Relaxed structures from a DFT study of interstitial Li at the Ga core of the 30° Shockley partial in GaAs (F-43m)

They can include metastable forms and reference structures, such as a clean host or a free molecule. Learned potentials proposed many of the starting structures, and made any amorphous part.

The defect in the dipole's cell (As288Ga288Li, charge +2), relaxed in r2SCAN:
577
Lattice="21.4436 -19.6645 0.9696 20.3312 19.6645 -0.8532 0 0 16.0337" pbc="T T T"
As 12.493 9.403 -0.36
Ga 28.72 10.225 -0.287
As 17.193 6.131 -0.184
As 24.146 6.123 -0.153
Ga 19.512 6.94 -0.153
Ga 26.449 6.941 -0.204
As 19.486 9.394 -0.166
As 26.423 9.39 -0.211
Ga 14.827 10.21 -0.235
Ga 21.801 10.206 -0.161
As 14.854 12.673 -0.208
Ga 24.113 13.477 -0.154
As 21.908 2.85 -0.071
Ga 17.258 3.68 -0.118
Ga 24.209 3.672 -0.096
As 21.804 12.661 -0.126
Ga 17.186 13.481 -0.136
As 24.137 15.932 -0.079
Ga 22.023 0.398 0.047
As 17.253 15.939 -0.047
Ga 19.583 16.775 -0.024
As 12.968 -0.458 0.142
Ga 15.213 0.412 0.054
Ga 26.86 -2.872 0.243
Ga 12.987 -2.919 0.288
As 29.294 -6.943 0.405
As 31.641 -3.601 0.405
Ga 10.729 -6.306 0.469
Ga 31.622 -6.087 0.499
As 10.757 -3.897 0.475
As 8.391 -7.008 0.594
Ga 6.1 -2.901 0.717
Ga 33.996 -2.828 0.851
As 6.14 -0.427 0.857
Ga 3.904 0.443 0.966
As 41.226 -0.425 1.1
Ga 38.94 0.414 1.167
As 4.221 2.885 1.203
As 34.141 -0.37 1.254
Ga 6.583 3.686 1.266
As 6.637 6.143 1.37
Ga 34.497 3.755 1.499
As 34.528 6.192 1.535
Ga 8.982 6.926 1.558
Ga 11.328 10.246 1.619
As 11.426 2.807 1.683
As 32.191 2.986 1.665
As 13.688 6.128 1.721
Ga 29.899 7.003 1.681
As 29.89 9.438 1.695
As 9.582 -0.623 1.763
Ga 13.742 3.672 1.798
As 27.616 6.138 1.792
Ga 16.014 6.942 1.805
As 15.999 9.4 1.783
As 22.958 9.389 1.84
Ga 18.323 10.209 1.835
Ga 25.266 10.202 1.803
As 25.261 12.653 1.832
As 18.43 2.855 1.911
As 25.373 2.855 1.913
Ga 20.74 3.67 1.922
Ga 27.664 3.686 1.858
As 20.676 6.123 1.861
Ga 22.986 6.936 1.852
As 18.339 12.667 1.871
Ga 20.658 13.485 1.888
As 30.04 -0.414 1.957
Ga 25.509 0.403 2.02
As 20.71 15.942 1.974
Ga 23.026 16.774 1.954
As 16.277 -0.417 2.114
As 23.213 -0.423 2.051
Ga 11.765 0.394 2.076
Ga 18.574 0.406 2.071
As 18.735 -16.788 2.21
Ga 21.049 -15.956 2.175
As 21.043 -3.687 2.193
Ga 16.409 -2.87 2.218
Ga 23.355 -2.875 2.196
As 21.11 -13.502 2.253
Ga 16.504 -12.668 2.312
Ga 23.431 -12.684 2.262
As 16.504 -10.219 2.336
As 23.452 -10.228 2.292
Ga 18.814 -9.406 2.292
Ga 25.777 -9.417 2.335
As 18.791 -6.954 2.276
As 25.769 -6.959 2.31
Ga 21.103 -6.141 2.26
As 14.116 -3.705 2.307
As 28.051 -3.684 2.291
Ga 30.372 -2.837 2.33
Ga 14.157 -6.159 2.353
Ga 28.095 -6.143 2.382
Ga 9.556 -3.011 2.406
As 30.449 -10.262 2.486
Ga 11.876 -9.44 2.467
As 11.862 -6.999 2.495
As 32.792 -6.941 2.538
Ga 32.157 0.65 2.49
Ga 7.232 -6.201 2.613
As 7.25 -3.757 2.667
Ga 7.494 0.414 2.745
Ga 35.132 -6.156 2.752
As 35.188 -3.692 2.839
Ga 37.543 -2.893 2.931
As 2.834 -0.426 2.974
Ga 0.552 0.421 3.036
As 37.77 -0.435 3.139
Ga 35.493 0.393 3.247
As 7.796 2.826 3.259
As 35.614 2.87 3.46
Ga 10.17 3.584 3.609
As 10.163 6.069 3.595
Ga 33.38 6.99 3.562
Ga 31.065 3.839 3.697
As 31.052 6.253 3.677
Ga 12.491 6.927 3.7
As 12.493 9.402 3.65
Ga 28.733 10.226 3.719
As 14.925 2.852 3.846
As 28.829 2.857 3.845
As 17.187 6.124 3.825
Ga 26.457 6.951 3.803
As 19.487 9.393 3.842
As 26.429 9.4 3.796
Ga 14.824 10.217 3.774
Ga 21.803 10.209 3.848
As 14.845 12.682 3.802
As 21.913 2.852 3.935
Ga 17.25 3.669 3.895
Ga 24.212 3.672 3.912
As 24.154 6.125 3.854
Ga 19.508 6.937 3.858
As 21.815 12.667 3.881
Ga 17.176 13.485 3.876
Ga 24.128 13.486 3.853
As 24.181 15.946 3.927
Ga 22.057 0.401 4.047
Ga 28.903 0.381 3.986
As 17.232 15.944 3.969
Ga 19.561 16.774 3.988
As 19.764 -0.419 4.066
As 26.623 -0.428 4.061
Ga 15.056 0.408 4.089
As 22.187 -16.783 4.174
Ga 17.584 -15.958 4.229
Ga 24.516 -15.952 4.183
As 17.578 -3.691 4.219
As 24.53 -3.695 4.224
Ga 19.879 -2.872 4.188
As 12.732 -0.437 4.198
As 17.642 -13.502 4.301
As 24.586 -13.498 4.27
Ga 19.955 -12.682 4.265
Ga 26.919 -12.687 4.333
As 19.968 -10.226 4.294
Ga 22.285 -9.412 4.292
As 15.328 -6.965 4.341
As 22.267 -6.957 4.274
Ga 17.633 -6.144 4.281
Ga 24.588 -6.149 4.299
Ga 12.941 -2.886 4.3
Ga 26.846 -2.874 4.26
As 13.05 -10.242 4.438
As 26.951 -10.225 4.353
Ga 15.351 -9.412 4.352
As 29.298 -6.938 4.412
As 31.658 -3.59 4.406
Ga 29.286 -9.413 4.463
Ga 10.671 -6.142 4.486
Ga 31.628 -6.078 4.504
As 10.637 -3.663 4.499
As 8.383 -6.993 4.602
Ga 6.17 -2.903 4.719
As 6.416 -0.439 4.816
Ga 34.036 -2.858 4.852
Ga 4.091 0.417 4.937
Ga 32.253 0.645 4.961
As 41.147 -0.425 5.124
Ga 38.859 0.416 5.197
As 4.25 2.873 5.202
As 34.383 -0.439 5.276
Ga 6.599 3.676 5.26
As 6.647 6.137 5.367
Ga 34.513 3.763 5.488
As 34.537 6.198 5.547
As 32.228 2.985 5.645
Ga 8.987 6.926 5.56
Ga 11.327 10.25 5.626
As 11.385 2.784 5.714
As 13.675 6.111 5.735
Ga 29.9 7.004 5.708
As 29.89 9.439 5.712
Ga 13.722 3.648 5.816
Ga 27.662 3.687 5.835
As 27.614 6.14 5.799
Ga 16.006 6.934 5.813
As 15.995 9.394 5.788
As 22.957 9.387 5.848
Ga 18.321 10.206 5.841
Ga 25.266 10.197 5.812
As 25.256 12.647 5.846
As 18.436 2.856 5.917
As 25.371 2.854 5.922
Ga 20.746 3.669 5.929
As 20.678 6.122 5.868
Ga 22.989 6.934 5.858
As 18.34 12.664 5.874
Ga 20.66 13.485 5.891
Ga 23.032 16.78 5.946
As 30.225 -0.365 5.958
Ga 18.593 0.406 6.045
As 20.716 15.943 5.97
As 16.302 -0.423 6.062
As 23.191 -0.425 6.078
Ga 25.478 0.401 6.052
As 18.716 -16.787 6.22
Ga 21.034 -15.954 6.185
As 21.04 -3.688 6.208
Ga 16.411 -2.875 6.211
Ga 23.351 -2.876 6.208
As 21.104 -13.5 6.263
Ga 16.508 -12.663 6.32
Ga 23.425 -12.677 6.272
As 16.506 -10.215 6.349
As 23.452 -10.221 6.3
Ga 18.815 -9.404 6.304
Ga 25.779 -9.41 6.346
As 18.789 -6.952 6.29
As 25.776 -6.951 6.318
Ga 14.162 -6.163 6.346
Ga 21.101 -6.141 6.272
As 14.119 -3.711 6.285
As 28.073 -3.665 6.294
Ga 30.399 -2.802 6.328
Ga 11.626 0.383 6.272
Ga 11.877 -9.444 6.441
As 11.865 -7.004 6.436
Ga 28.104 -6.129 6.389
As 30.451 -10.262 6.492
As 32.789 -6.937 6.548
Ga 7.227 -6.215 6.632
Ga 9.523 -3.01 6.624
As 7.225 -3.775 6.713
Ga 35.128 -6.156 6.774
As 35.176 -3.694 6.875
As 2.868 -0.417 6.911
Ga 7.351 0.435 6.945
Ga 37.526 -2.883 6.953
Ga 0.578 0.422 6.989
As 37.712 -0.422 7.201
As 9.516 -0.617 7.253
Ga 35.425 0.447 7.331
As 7.759 2.853 7.287
As 35.603 2.902 7.48
Ga 10.148 3.602 7.631
As 10.154 6.081 7.606
Ga 33.373 7 7.569
Ga 31.075 3.742 7.68
As 31.069 6.188 7.679
Ga 12.487 6.93 7.709
As 12.493 9.405 7.657
Ga 28.723 10.22 7.73
As 28.81 2.885 7.843
As 17.192 6.132 7.832
Ga 26.453 6.938 7.812
As 19.486 9.394 7.85
As 26.424 9.388 7.806
Ga 14.827 10.211 7.782
As 14.854 12.673 7.808
Ga 28.984 0.442 7.922
As 21.911 2.85 7.947
As 14.946 2.85 7.852
Ga 17.258 3.68 7.899
Ga 24.214 3.67 7.922
As 24.149 6.122 7.865
Ga 19.512 6.94 7.864
Ga 21.801 10.206 7.856
As 21.803 12.662 7.89
Ga 17.185 13.483 7.88
Ga 24.113 13.477 7.862
As 24.136 15.932 7.937
As 26.693 -0.415 8.038
As 17.252 15.941 7.967
Ga 19.582 16.776 7.992
As 19.726 -0.417 8.085
Ga 15.213 0.412 8.071
Ga 22.028 0.398 8.067
As 22.192 -16.783 8.171
Ga 17.583 -15.955 8.244
Ga 24.523 -15.955 8.18
As 17.562 -3.686 8.23
As 24.541 -3.687 8.23
Ga 19.867 -2.869 8.198
As 12.968 -0.459 8.159
As 17.642 -13.499 8.312
As 24.589 -13.5 8.27
Ga 19.954 -12.68 8.276
Ga 26.924 -12.697 8.335
As 19.972 -10.225 8.303
Ga 22.288 -9.41 8.302
As 22.274 -6.954 8.282
Ga 17.621 -6.14 8.292
Ga 24.594 -6.143 8.305
Ga 12.987 -2.919 8.304
Ga 26.859 -2.864 8.258
As 13.03 -10.218 8.447
As 26.952 -10.232 8.36
Ga 15.34 -9.41 8.362
As 15.314 -6.959 8.353
As 29.294 -6.941 8.421
As 31.642 -3.593 8.417
Ga 29.285 -9.417 8.47
Ga 10.73 -6.307 8.486
Ga 31.622 -6.079 8.515
As 10.757 -3.898 8.492
As 8.392 -7.011 8.611
Ga 6.1 -2.901 8.733
Ga 33.997 -2.824 8.873
As 6.14 -0.427 8.873
Ga 3.902 0.443 8.98
As 41.225 -0.424 9.115
Ga 38.938 0.413 9.177
As 4.22 2.885 9.219
As 34.179 -0.378 9.291
Ga 6.583 3.687 9.283
As 6.637 6.143 9.387
Ga 34.497 3.754 9.519
As 34.53 6.192 9.553
Ga 8.982 6.927 9.575
Ga 11.327 10.248 9.636
As 11.426 2.807 9.7
As 32.194 3.005 9.691
As 13.687 6.128 9.738
Ga 29.907 6.995 9.693
As 29.892 9.433 9.712
As 9.581 -0.623 9.78
Ga 13.741 3.672 9.815
As 27.62 6.137 9.809
Ga 16.014 6.943 9.821
As 15.999 9.4 9.799
Ga 25.267 10.202 9.818
As 25.261 12.653 9.848
As 18.43 2.856 9.927
As 25.38 2.854 9.931
Ga 20.741 3.67 9.937
Ga 27.671 3.684 9.866
As 20.676 6.123 9.877
Ga 22.987 6.936 9.868
As 22.958 9.39 9.856
Ga 18.323 10.21 9.851
As 18.339 12.667 9.886
Ga 20.658 13.485 9.905
As 30.039 -0.418 9.975
Ga 25.525 0.402 10.036
As 20.71 15.942 9.989
Ga 23.026 16.774 9.97
As 16.277 -0.417 10.131
As 23.224 -0.421 10.071
Ga 11.764 0.394 10.092
Ga 18.574 0.407 10.088
As 18.732 -16.788 10.224
Ga 21.045 -15.956 10.19
As 21.045 -3.686 10.21
Ga 16.409 -2.87 10.235
Ga 23.358 -2.873 10.213
As 21.109 -13.502 10.269
Ga 16.503 -12.666 10.329
Ga 23.43 -12.684 10.279
As 23.452 -10.228 10.308
Ga 18.815 -9.405 10.309
As 18.792 -6.952 10.293
As 25.769 -6.959 10.326
Ga 21.104 -6.139 10.277
As 14.116 -3.705 10.324
As 28.051 -3.684 10.305
Ga 30.371 -2.835 10.344
Ga 32.17 0.652 10.303
As 16.505 -10.218 10.353
Ga 25.777 -9.417 10.352
Ga 14.157 -6.159 10.369
Ga 28.094 -6.142 10.398
Ga 9.556 -3.011 10.423
As 30.449 -10.261 10.502
Ga 11.877 -9.44 10.484
As 11.862 -6.999 10.512
As 32.792 -6.938 10.554
Ga 7.233 -6.202 10.628
As 7.25 -3.758 10.683
Ga 35.134 -6.158 10.771
Ga 7.493 0.414 10.761
As 35.191 -3.696 10.856
Ga 37.547 -2.896 10.948
As 2.835 -0.425 10.99
Ga 0.553 0.421 11.05
As 37.792 -0.44 11.163
Ga 35.514 0.372 11.26
As 7.795 2.827 11.275
As 35.62 2.858 11.475
Ga 10.17 3.584 11.626
As 10.163 6.069 11.612
Ga 33.383 6.992 11.577
Ga 31.073 3.843 11.706
As 31.056 6.256 11.701
Ga 12.491 6.926 11.717
As 12.493 9.402 11.666
Ga 28.733 10.226 11.733
As 17.187 6.124 11.842
Ga 26.457 6.951 11.816
As 26.429 9.401 11.812
Ga 14.825 10.214 11.791
As 14.846 12.679 11.819
As 14.925 2.852 11.862
As 28.835 2.87 11.866
Ga 17.25 3.67 11.912
Ga 24.212 3.673 11.925
As 24.154 6.126 11.87
Ga 19.508 6.937 11.873
As 19.487 9.393 11.858
Ga 21.803 10.209 11.864
As 21.815 12.667 11.897
Ga 17.178 13.481 11.893
Ga 24.128 13.486 11.87
As 24.181 15.946 11.943
Ga 28.926 0.4 12.001
As 21.913 2.853 11.951
As 17.236 15.94 11.985
Ga 19.564 16.772 12.006
As 19.765 -0.419 12.082
As 26.645 -0.424 12.085
Ga 15.056 0.408 12.105
Ga 22.058 0.402 12.061
As 22.187 -16.782 12.188
Ga 17.585 -15.959 12.244
Ga 24.516 -15.952 12.199
As 17.578 -3.691 12.236
As 24.534 -3.692 12.241
Ga 19.88 -2.871 12.204
As 12.732 -0.437 12.215
As 17.644 -13.503 12.316
As 24.586 -13.497 12.287
Ga 19.955 -12.681 12.281
As 19.969 -10.225 12.311
Ga 22.286 -9.411 12.309
As 22.269 -6.955 12.291
Ga 17.633 -6.143 12.298
Ga 24.59 -6.147 12.315
Ga 12.94 -2.886 12.316
Ga 26.852 -2.872 12.276
Ga 26.919 -12.686 12.35
As 26.952 -10.225 12.37
Ga 15.352 -9.411 12.369
As 15.329 -6.964 12.358
As 29.299 -6.937 12.428
As 31.658 -3.588 12.423
As 13.051 -10.24 12.455
Ga 29.286 -9.412 12.479
Ga 10.67 -6.141 12.503
Ga 31.628 -6.076 12.521
As 10.636 -3.663 12.515
As 8.383 -6.992 12.618
Ga 6.17 -2.903 12.735
As 6.416 -0.439 12.832
Ga 32.269 0.649 12.775
Ga 34.038 -2.86 12.866
Ga 4.091 0.417 12.953
As 41.158 -0.427 13.143
Ga 38.875 0.417 13.212
As 4.249 2.873 13.218
As 34.382 -0.436 13.294
Ga 6.598 3.676 13.276
As 6.647 6.137 13.383
Ga 34.527 3.757 13.502
As 34.539 6.194 13.562
Ga 8.988 6.926 13.576
Ga 11.328 10.248 13.643
As 11.384 2.784 13.731
As 32.236 2.972 13.67
Ga 29.895 7.012 13.72
As 29.888 9.445 13.729
Ga 13.722 3.648 13.832
Ga 27.655 3.693 13.848
As 13.675 6.111 13.751
As 27.611 6.144 13.816
Ga 16.006 6.933 13.83
As 15.995 9.392 13.805
Ga 25.265 10.198 13.828
As 18.436 2.856 13.933
As 25.367 2.856 13.938
Ga 20.745 3.67 13.944
As 20.678 6.123 13.884
Ga 22.988 6.935 13.873
As 22.957 9.387 13.864
Ga 18.321 10.204 13.859
As 25.255 12.647 13.863
As 18.341 12.662 13.892
Ga 20.661 13.484 13.908
As 30.265 -0.354 13.997
As 20.717 15.942 13.988
Ga 23.034 16.78 13.964
As 16.302 -0.422 14.078
As 23.191 -0.425 14.093
Ga 18.592 0.406 14.059
Ga 25.477 0.404 14.061
As 18.721 -16.786 14.235
Ga 21.038 -15.953 14.201
As 21.041 -3.688 14.224
Ga 16.411 -2.874 14.228
Ga 23.352 -2.876 14.224
As 21.105 -13.499 14.279
Ga 16.511 -12.664 14.335
Ga 23.426 -12.676 14.289
As 23.453 -10.22 14.317
Ga 18.816 -9.404 14.321
As 18.79 -6.952 14.307
As 25.778 -6.949 14.335
Ga 21.102 -6.141 14.289
As 14.119 -3.71 14.302
As 28.078 -3.662 14.311
Ga 11.626 0.383 14.289
As 16.507 -10.216 14.366
Ga 25.781 -9.409 14.362
Ga 14.162 -6.162 14.363
Ga 28.107 -6.128 14.405
Ga 30.407 -2.804 14.353
As 30.451 -10.262 14.509
Ga 11.877 -9.442 14.457
As 11.865 -7.002 14.452
As 32.79 -6.939 14.564
Ga 7.226 -6.214 14.648
Ga 9.523 -3.009 14.64
As 7.224 -3.774 14.73
Ga 35.129 -6.159 14.79
As 35.177 -3.696 14.89
As 2.872 -0.417 14.93
Ga 37.53 -2.895 14.969
Ga 0.583 0.422 15.009
Ga 7.351 0.435 14.962
As 37.734 -0.434 15.217
As 9.516 -0.616 15.271
Ga 35.464 0.441 15.338
As 7.758 2.853 15.304
As 35.615 2.901 15.498
Ga 10.148 3.602 15.648
As 10.154 6.08 15.623
Ga 33.382 7.003 15.583
Li 32.203 0.855 15.654
Ga 31.053 3.78 15.699
As 31.069 6.21 15.696
Ga 12.487 6.93 15.726
Ga 28.95 0.441 15.947
As 14.946 2.85 15.869
As 28.798 2.89 15.861
As 19.723 -0.417 16.1
As 26.674 -0.422 16.055
As 22.194 -16.783 16.188
Ga 24.524 -15.955 16.197
As 17.561 -3.686 16.246
As 24.54 -3.688 16.246
Ga 19.866 -2.869 16.214
Ga 17.597 -15.952 16.262
As 17.644 -13.498 16.328
As 24.589 -13.5 16.287
Ga 19.957 -12.68 16.293
As 19.972 -10.225 16.32
Ga 22.289 -9.41 16.319
As 22.273 -6.955 16.299
Ga 17.621 -6.14 16.308
Ga 24.594 -6.144 16.322
Ga 26.924 -12.697 16.352
As 26.952 -10.233 16.376
Ga 15.341 -9.409 16.378
As 15.314 -6.959 16.37
As 13.03 -10.216 16.463
Ga 29.285 -9.418 16.487
